Computed values

Compound; Symmetry; Functional; Bulk modulus [GPa]; expt.
hcp Au; P63/mmc; EAM (force field); 169; Au (fcc, Fm-3m): bulk modulus 173 GPa
ScTaP2; P-3m1; PET-MAD-S 1.6 (machine-learned potential); 129; -